Simulation summary

At the r2SCAN+rVV10 on rescaled PBEsol geometries level, the {100}-microfaceted close-packed step (A step) on the (111) surface of Cu (space group No. 225) (not reconstructed, height of one monolayer) (remark: not checked against measurements; not resolved from the numerical error) shows a step-step repulsion coefficient A (in an energy per length of A/w² for terraces of width w) of -38 meV Å.